DFT results

* F2 O4 V5 (P$\bar{3}$m1, #164): r²SCAN+rVV10 (remark: the magnetic order is undecided) magnetic moment per atom 0.00 μB per atom
* Br3 Mn1 Mo1 Te1 (Pm, #6): r²SCAN+U+rVV10 calculated density 5.04 g/cm³